1. ScZrP2 (P4/mmm, No. 123), As substitutional on P (next to 2 Sc and 4 Zr), 1 in 16: r2SCAN+SOC substitution energy E_sub 0.39 eV